At the DD-PBE0 on HSE06 geometries level, the B_{Si}–Va_{C} pair in 4H-SiC (4H polytype, charge 0, spin 1/2, on the hexagonal site of C and the quasi-cubic site of Si, about Cs symmetry, nucleus: C with 4 Si at 1.87 to 1.88 Å, 1.88 Å from the atom with the most spin) shows an isotropic ¹³C hyperfine coupling a of 12.7 MHz, an axial ¹³C hyperfine coupling b (A∥ = a + 2b) of 3.57 MHz and a net spin on the atom (in its Voronoi cell) of 0.038 electrons.
At the DD-PBE0 on HSE06 geometries level, the point defect F_{C} in C (Fd-3m) (charge -2, spin 1/2, about Cs symmetry, nucleus: C with 4 C at 1.48 to 1.56 Å, 1.48 Å from the atom with the most spin, mean of 2 alike) shows an isotropic ¹³C hyperfine coupling a of -20.3 MHz, an axial ¹³C hyperfine coupling b (A∥ = a + 2b) of 1.00 MHz and a net spin on the atom (in its Voronoi cell) of -0.005 electrons.